{"compound": "amorphous ternary oxide containing gallium and zinc in a mole ratio of 5 to 1", "system": "O atom (bonded to 2 Ga and 1 Zn; to 3 Ga and 1 Zn without the defect; 3.19 Å from the defect) at an O vacancy holding one H (charge -1; as H on metal; the missing O was bonded to 3 Ga; nearest metals Ga at 1.9 Å, Ga at 2.0 Å, Ga at 2.5 Å, Ga at 2.9 Å and Zn at 3.0 Å)", "method": "HSE06 on r²SCAN geometries", "remark": "such values missed their lab check; a learned potential made the glass; metals trap two of the electrons; includes a lasting rearrangement of the glass", "C_Q(¹⁷O) [MHz]": 4.47}
{"compound": "amorphous In-Zn oxide (In:Zn = 1:3)", "system": "O atom (bonded to 1 In and 3 Zn; 3.03 Å from the defect) at interstitial H (charge +1; as a hydroxyl; nearest metals Zn at 2.3 Å, Zn at 2.4 Å, In at 2.7 Å, Zn at 2.9 Å and Zn at 3.2 Å)", "method": "HSE06 on r²SCAN geometries", "remark": "such values missed their lab check; a learned potential made the glass; includes a lasting rearrangement of the glass; the sign means little, as η is near 1", "C_Q(¹⁷O) [MHz]": -2.53}
{"compound": "amorphous In-Ga oxide (In:Ga = 1:5)", "system": "O atom (bonded to 1 In and 2 Ga; 3.75 Å from the defect) at an O vacancy with one H 3.0 Å away (charge -1; as H on metal; the missing O was bonded to 3 Ga; the metals nearest to the vacant site are Ga at 1.4 Å, Ga at 1.7 Å, Ga at 2.2 Å, Ga at 3.5 Å and Ga at 3.5 Å)", "method": "HSE06 on r²SCAN geometries", "remark": "such values missed their lab check; a learned potential made the glass; metals trap two of the electrons, and in HSE06 such forms are almost never as stable as charge +1; includes a lasting rearrangement of the glass", "C_Q(¹⁷O) [MHz]": 5.55}
{"compound": "amorphous In-Ga-Zn oxide (In:Ga:Zn = 2:1:2)", "system": "O atom (bonded to 2 In and 1 Zn; 3.99 Å from the defect) at an O vacancy holding one H (charge -1; as H on metal; the missing O was bonded to 1 In, 1 Ga and 1 Zn; nearest metals Ga at 1.5 Å, Zn at 1.9 Å, In at 2.0 Å, Zn at 3.4 Å and Zn at 3.7 Å)", "method": "HSE06 on r²SCAN geometries", "remark": "such values missed their lab check; a learned potential made the glass; it may ionize in a larger cell; metals trap two of the electrons, and in HSE06 such forms are almost never as stable as charge +1", "C_Q(¹⁷O) [MHz]": 5.17}
{"compound": "amorphous ternary oxide containing gallium and zinc in a mole ratio of 1 to 5", "system": "O atom (bonded to 2 Ga and 1 Zn; 2.96 Å from the defect) at an O vacancy with one H 2.8 Å away (charge -1; as H on metal; the missing O was bonded to 1 Ga and 2 Zn; the metals nearest to the vacant site are Zn at 1.5 Å, Ga at 1.6 Å, Zn at 1.9 Å, Zn at 3.2 Å and Zn at 3.5 Å)", "method": "r²SCAN", "remark": "such values missed their lab check; a learned potential made the glass; metals trap two of the electrons, and in HSE06 such forms are almost never as stable as charge +1", "C_Q(¹⁷O) [MHz]": 5.33, "EFG asymmetry parameter η": 0.32}
{"compound": "amorphous ternary oxide containing gallium and zinc in a mole ratio of 1 to 1", "system": "O atom (bonded to 1 Ga and 2 Zn; 2.87 Å from the defect) at an O vacancy holding one H (charge -1; as H on metal; the missing O was bonded to 1 Ga and 3 Zn; nearest metals Ga at 1.8 Å, Zn at 2.6 Å, Zn at 2.6 Å, Zn at 2.7 Å and Ga at 2.8 Å)", "method": "HSE06 on r²SCAN geometries", "remark": "such values missed their lab check; a learned potential made the glass; metals trap two of the electrons; includes a lasting rearrangement of the glass", "C_Q(¹⁷O) [MHz]": 5.47}
{"compound": "amorphous In-Ga-Zn oxide (In:Ga:Zn = 2:1:3)", "system": "O atom (bonded to 1 In and 3 Zn; 3.22 Å from the defect) at interstitial H (charge -1; as H on metal; nearest metals Zn at 1.7 Å, Zn at 1.7 Å, Zn at 2.6 Å, Zn at 2.7 Å and Zn at 3.0 Å)", "method": "HSE06 on r²SCAN geometries", "remark": "such values missed their lab check; a learned potential made the glass; usually not the lowest form at this charge; includes a lasting rearrangement of the glass", "C_Q(¹⁷O) [MHz]": -1.45}
{"compound": "amorphous ternary oxide containing indium and gallium in a mole ratio of 2 to 1", "system": "O atom (bonded to 2 In and 2 Ga; 3.41 Å from the defect) at an O vacancy holding one H (charge +1; as H on metal; the missing O was bonded to 2 In and 2 Ga; nearest metals In at 1.9 Å, Ga at 2.0 Å, In at 2.1 Å, Ga at 2.9 Å and Ga at 3.6 Å)", "method": "HSE06 on r²SCAN geometries", "remark": "such values missed their lab check; a learned potential made the glass; includes a lasting rearrangement of the glass", "C_Q(¹⁷O) [MHz]": -3.23}